r²SCAN+rVV10 with HSE06 band edges gives a BN/MoSe$_2$ heterobilayer a barrier height for electrons going from the bottom layer to the top layer of 2.75 eV.
r²SCAN+rVV10 with HSE06 band edges gives a GeBi$_2$Te$_4$/MoSe$_2$ heterobilayer a barrier height for electrons going from the bottom layer to the top layer of -0.887 eV.